Within optB86b-vdW on r2SCAN geometries, vacancy-mediated migration of Cd in nickel disilicide (No. 225) (occupying the Si lattice site, associated with a missing Si atom) (remark: not checked against measurements; an upper bound; activation energies built on it missed their lab check) is found to have a migration barrier (in all three dimensions) of 1.03 eV and a top of the highest hop in which the guest moves (above the lowest guest-vacancy pair) of 0.39 eV.
the reaction of [Sn(H2O)5]²⁺ with NH3 in water to give [Sn(NH3)(H2O)4]²⁺ and H2O was studied in ωB97M-V/SMD//B3LYP-D4 with no outer waters (remark: this method missed its lab check; the method's mean absolute error on like measurements is 9.3 log units), where its log10 of the binding constant at 25 °C equals 5.8 and its standard Gibbs energy of reaction at 25 °C equals -33.1 kJ/mol.
The solute W on the (111) surface of Ir (Fm-3m) (unreconstructed, with the B step (close-packed, with a triangular microfacet), on the vicinal (332) surface with terraces 12.5 Å wide, one W per 8.1 Å of step, with W in place of a top-layer Ir atom in the terrace's middle) was studied in PBEsol, where its magnetic moment of W equals 0.0 μB.
carbon at an interstitial site near the interface of nitrided SiO2 with the polar basal faces of 4H-SiC (5.6 Å into the amorphous SiO2 from interface 2, the C face, (000-1), of 4H-SiC against nitrided SiO2, bonded to 2 O + 1 Si at charge +2, bonded to 1 O + 2 Si at charge -2) was studied in TASK (remark: one site in one model; a metastable level in HSE06; not converged with the cell's size; the same calculation in HSE06 missed its lab check), where its transition level above valence band of 4H-SiC (+2/+1) equals 0.94 eV.
A C-on-Si antisite defect adjacent to an O substitutional on C (C_Si–O_C) in 3C-silicon carbide (3C polytype, charge +1, C3v symmetry, local vibrational mode: the 2nd highest of 2, mostly of atoms other than the defect's C and O, 2-fold degenerate, in a phonon gap) was studied in PBEsol at r2SCAN's lattice (remark: its lab check passed, but had no case like this), where its harmonic wavenumber equals 685 cm-1.
An ordered monolayer of the carboxylic acid C12H22O2 (R-COOH → RCOO* + H*, R = undec-10-enyl, H* on a surface anion) on pristine (110) surface of rutile TiO2 (Γ = 2.61 molecules nm⁻², 1/cell) was studied in BEEF-vdW on rev-vdW-DF2 geometries (remark: not checked against measurements; sensitive to the slab's thickness), where its reaction energy per molecule (from the uncoated surface and the gas, negative if favourable) equals -1.90 eV.
Within r2SCAN on HSE06 geometries, Sn on La's site in hexagonal La2O3 (P-3m1) (charge -2, spin 1/2, about C1 symmetry, nucleus: O with 5 La at 2.39 to 2.88 Å, 3.38 Å from the atom with the most spin) (remark: this charge is never the stable one) is found to have a quadrupole coupling eQVzz/h of ¹⁷O of 1.35 MHz and a net spin on the atom (in its Voronoi cell) of 0.023 electrons.
An O atom (bonded to 3 Ga; 3.33 Å from the defect) at an O vacancy (charge +2; the missing O was bonded to 2 In, 1 Ga and 1 Zn; nearest metals In at 2.3 Å, In at 2.3 Å, Ga at 2.3 Å, Zn at 2.4 Å and Ga at 3.6 Å) in a-InGaZnO (In:Ga:Zn = 3:2:1) was studied in r2SCAN (remark: not checked against measurements; a learned potential made the glass; includes a lasting rearrangement of the glass; without the cell's charged background, about 0.2 eV higher per unit of positive charge; with the core hole its sign may differ), where its initial-state O 1s binding-energy shift (relative to its element's mean in the defect-free film) equals 0.68 eV and its initial-state O 1s binding-energy shift (relative to the same atom without the defect) equals 0.46 eV.